{"compound": "the gas-phase dissociative electron attachment e⁻ + OsO2F → OsO2⁻ + F", "method": "CCSD(T)//ωB97X-D3(BJ)", "remark": "not checked against measurements; some of this molecule's thresholds have a large triples correction", "thermochemical threshold energy at 0 K [eV]": 2.06}